{"compound": "Cs3Au2I", "space_group": "Immm, #71", "method": "r²SCAN", "lowest optical-branch frequency at the BZ center (negative for an imaginary mode) [cm^-1]": 25.20}
{"compound": "Ti4GaSn", "space_group": "P-6m2, #187", "method": "r²SCAN", "lowest optical-branch frequency at the BZ center (negative for an imaginary mode) [cm^-1]": 84.89}
{"compound": "Mn3Ge", "space_group": "I4/mmm", "system": "-1% biaxial strain in the (100) plane", "method": "GGA-PBEsol", "remark": "not the ground state", "lowest optical-branch frequency at the BZ center (negative for an imaginary mode) [cm^-1]": 221.0}
{"compound": "MgYCuGa", "space_group": "F-43m, #216", "method": "BEEF-vdW", "lowest optical-branch frequency at the BZ center (negative for an imaginary mode) [cm^-1]": 105.0}